Computed values

3C-silicon carbide [#216], interstitial zinc atom, charge state +2
functional: HSE06
zinc–carbon distance for the 4 closest carbon neighbors: 1.94 angstrom
stretching force constant between zinc and each of its 4 nearest carbon atoms: 11.4 eV/Å²
zinc–silicon distance for the 6 closest silicon neighbors: 2.34 angstrom
stretching force constant between zinc and each of its 6 nearest silicon atoms: 8.2 eV/Å²